amorphous Ge35Te34Se31 was studied in r2SCAN with HSE06's shift (remark: a learned potential made the glass), where its refractive index (1550 nm) equals 3.691.
Within r2SCAN with HSE06's shift, amorphous Ge27In7Se36Te30 (remark: a learned potential made the glass) is found to have a refractive index (1550 nm) of 3.509.
melt-quenched amorphous Si3Se4S3 was studied in r2SCAN with HSE06's shift (remark: a learned potential made the glass), where its refractive index (1550 nm) equals 2.034.
Within r2SCAN with HSE06's shift, melt-quenched amorphous SnSe9 (remark: a learned potential made the glass) is found to have a refractive index (1550 nm) of 2.718.
amorphous Ge37Te29Se28S6 was studied in r2SCAN with HSE06's shift (remark: a learned potential made the glass), where its refractive index (1550 nm) equals 3.270.
melt-quenched amorphous Te-Si (49 at.% Si, balance Te) was studied in r2SCAN with HSE06's shift (remark: a learned potential made the glass), where its refractive index (1550 nm) equals 3.160.
melt-quenched amorphous Se-As-Ag-Ge (29 at.% As, 22 at.% Ag and 19 at.% Ge, balance Se) was studied in r2SCAN with HSE06's shift (remark: a learned potential made the glass), where its refractive index (1550 nm) equals 4.230.
amorphous Ge24Sn11Se38Te27 was studied in r2SCAN with HSE06's shift (remark: a learned potential made the glass), where its refractive index (1550 nm) equals 3.578.
Within r2SCAN with HSE06's shift, melt-quenched amorphous Se-As-Sb (27 at.% As and 13 at.% Sb, balance Se) (remark: a learned potential made the glass) is found to have a refractive index (1550 nm) of 3.000.
melt-quenched amorphous Se-Ge-Sb (35 at.% Ge and 26 at.% Sb, balance Se) was studied in r2SCAN with HSE06's shift (remark: a learned potential made the glass), where its refractive index (1550 nm) equals 4.212.
Within r2SCAN with HSE06's shift, melt-quenched amorphous Se-Ge-P (23 at.% Ge and 9 at.% P, balance Se) (remark: a learned potential made the glass) is found to have a refractive index (1550 nm) of 2.499.
amorphous Ge9As5In5Se81 was studied in r2SCAN with HSE06's shift (remark: a learned potential made the glass), where its refractive index (1550 nm) equals 2.698.
melt-quenched amorphous Te-Sb (19 at.% Sb, balance Te) was studied in r2SCAN with HSE06's shift (remark: a learned potential made the glass), where its refractive index (1550 nm) equals 5.089.
melt-quenched amorphous Te-As-Ga-Ge (13 at.% As, 13 at.% Ga and 5 at.% Ge, balance Te) was studied in r2SCAN with HSE06's shift (remark: a learned potential made the glass), where its refractive index (1550 nm) equals 4.213.
melt-quenched amorphous Ge-Se-S-Sb (28 at.% Se, 19 at.% S and 8 at.% Sb, balance Ge) was studied in r2SCAN with HSE06's shift (remark: a learned potential made the glass), where its refractive index (1550 nm) equals 3.666.
melt-quenched amorphous Se-Ge-As (30 at.% Ge and 25 at.% As, balance Se) was studied in r2SCAN with HSE06's shift (remark: a learned potential made the glass), where its refractive index (1550 nm) equals 3.040.
Within r2SCAN with HSE06's shift, melt-quenched amorphous Se-Ge-S (33 at.% Ge and 23 at.% S, balance Se) (remark: a learned potential made the glass) is found to have a refractive index (1550 nm) of 2.310.
Within r2SCAN with HSE06's shift, amorphous Sb22Ge10Sn10Se58 (remark: a learned potential made the glass) is found to have a refractive index (1550 nm) of 3.246.
melt-quenched amorphous Te-Ge-Se (21 at.% Ge and 5 at.% Se, balance Te) was studied in r2SCAN with HSE06's shift (remark: a learned potential made the glass), where its refractive index (1550 nm) equals 4.498.
Within r2SCAN with HSE06's shift, melt-quenched amorphous Te-Ge (34 at.% Ge, balance Te) (remark: a learned potential made the glass) is found to have a refractive index (1550 nm) of 4.679.
Within r2SCAN with HSE06's shift, melt-quenched amorphous S-Ge-Sb-Se (27 at.% Ge, 21 at.% Sb and 13 at.% Se, balance S) (remark: a learned potential made the glass) is found to have a refractive index (1550 nm) of 3.287.
Within r2SCAN with HSE06's shift, melt-quenched amorphous Se-S-Ge (35 at.% S and 26 at.% Ge, balance Se) (remark: a learned potential made the glass) is found to have a refractive index (1550 nm) of 2.253.
melt-quenched amorphous Se-Ge-Te-S (27 at.% Ge, 24 at.% Te and 10 at.% S, balance Se) was studied in r2SCAN with HSE06's shift (remark: a learned potential made the glass), where its refractive index (1550 nm) equals 2.842.
melt-quenched amorphous Si-Te-Ge (31 at.% Te and 27 at.% Ge, balance Si) was studied in r2SCAN with HSE06's shift (remark: a learned potential made the glass), where its refractive index (1550 nm) equals 4.189.
Within r2SCAN with HSE06's shift, melt-quenched amorphous S-As-Ge (26 at.% As and 14 at.% Ge, balance S) (remark: a learned potential made the glass) is found to have a refractive index (1550 nm) of 2.301.
Within r2SCAN with HSE06's shift, amorphous Ge39As24Te37 (remark: a learned potential made the glass) is found to have a refractive index (1550 nm) of 4.655.
amorphous Ge36Te64 was studied in r2SCAN with HSE06's shift (remark: a learned potential made the glass), where its refractive index (1550 nm) equals 4.511.
Within r2SCAN with HSE06's shift, melt-quenched amorphous Se-Te-Ge (34 at.% Te and 27 at.% Ge, balance Se) (remark: a learned potential made the glass) is found to have a refractive index (1550 nm) of 3.218.
Within r2SCAN with HSE06's shift, amorphous As39Sb28S33 (remark: a learned potential made the glass) is found to have a refractive index (1550 nm) of 3.570.
Within r2SCAN with HSE06's shift, melt-quenched amorphous Sb-Te-Ge-As (31 at.% Te, 20 at.% Ge and 9 at.% As, balance Sb) (remark: a learned potential made the glass) is found to have a refractive index (1550 nm) of 5.564.
amorphous Ga18Ge14As5Te63 was studied in r2SCAN with HSE06's shift (remark: a learned potential made the glass), where its refractive index (1550 nm) equals 4.082.
melt-quenched amorphous Se-Ge-Sb (40 at.% Ge and 12 at.% Sb, balance Se) was studied in r2SCAN with HSE06's shift (remark: a learned potential made the glass), where its refractive index (1550 nm) equals 3.666.